DFT results

Formula; Symmetry; Method; Formation energy from the elements [eV/atom]
ZnSnSb2; I-42d; DFT-r2SCAN; -0.11
Ga3Nb3N8; Pm; rev-vdW-DF2; -0.63